With r2SCAN + Kubo-Greenwood on PBEsol geometries, we obtain for randomly placed In atoms on W sites in W in Im-3m (3.0 per 100 lattice sites, atoms at rest, averaged over directions) (remark: spin-orbit coupling, which is left out, would probably raise it) a residual electrical resistivity of 30.9 μΩ cm and a ratio of residual resistivity ρ_0 to defect content of 10 μΩ cm per % of sites.